Simulation summary

[LAK on r2SCAN geometries] a-InGaZnO (In:Ga:Zn = 1:1:4), O atom (bonded to 1 Ga and 2 Zn; 2.46 Å from the defect) at interstitial H (charge -1; as H on metal; nearest metals Ga at 1.5 Å, Ga at 2.3 Å, Zn at 2.5 Å, Zn at 3.0 Å and Ga at 3.1 Å) (remark: such values missed their lab check; a learned potential made the glass; usually not the lowest form at this charge; the sign means little, as η is near 1): C_Q(¹⁷O) = 3.53 MHz
[HSE06 on r2SCAN geometries] a-InGaZnO₄, O atom (bonded to 2 In and 1 Ga; to 3 In and 1 Ga without the defect; 3.65 Å from the defect) at interstitial H (charge -1; as H on metal; nearest metals Ga at 1.8 Å, In at 1.9 Å, Ga at 2.7 Å, Zn at 3.0 Å and In at 3.1 Å) (remark: such values missed their lab check; a learned potential made the glass; usually not the lowest form at this charge): C_Q(¹⁷O) = 5.07 MHz